Calculated properties

- TiNbGaAl (Pmmm, #47), (100) biaxial strain, ε = +1%: r²SCAN+SOC DOS within ~0.2 eV of E_F 0.522 states/eV per atom, mean Fermi velocity ⟨v_F⟩ 5.095 10⁵ m/s, E_strain 1.251 meV/atom, half-trace of the in-plane stress tensor (compression negative) 1.100 GPa
- Sr2Ni2Si5Ge (Amm2), at 6 GPa: MACE-MPA-0 (machine-learned potential) lowest Γ-point phonon frequency excluding acoustic modes (imaginary reported as negative) 106.7 1/cm
- Ba3Mg2As4 (C2/m, #12), at a pressure of 3 GPa: PET-OMAD-S+D3(BJ) (machine-learned potential) lowest Γ-point phonon frequency excluding acoustic modes (imaginary reported as negative) 76.32 1/cm
- Ag2CdSnS4 (I-42m, #121): MS0 volume 25 A^3/atom
- aluminum phosphide (AlP) (P42/mnm, #136): r²SCAN volumetric mass density 2.238 g/cc, mean NN distance 2.355 Å, unit-cell parameter a 6.643 Å, c 3.898 Å, shortest Al–X distance (X any atom) 2.355 Å [expt.: AlP (sphalerite, F-43m): density = 2.36 g/cm³ (X-ray density)]
- Li2TiCl6 (R-3): HSE12s calculated lowest direct band-gap energy E_dir 3.837 eV
- ZnTe (F-43m): PBEsol+D3(BJ) calculated lowest direct band-gap energy E_dir 1.590 eV [expt.: band gap = 2.26 eV (298 K)]
- Bi2S2Te (C2/m): PET-OMAD-S+D3(BJ) (machine-learned potential) volume 26 A^3/atom
- silver trifluoride (AgF3) (P6322, #182): MACE-MPA-0 (machine-learned potential) lowest Γ-point phonon frequency excluding acoustic modes (imaginary reported as negative) 113.8 1/cm
- CaIrNiP2 (I-4m2, #119): GGA-PBEsol volume 15 A^3/atom
- Pb2VO4 (I4/mmm, #139): SevenNet-l3i5 (machine-learned potential) (remark: without LO-TO splitting) highest optical phonon frequency at Γ 509 1/cm
- CaMg2Se3 (P-3m1): r²SCAN formation energy per atom -1.7 eV/atom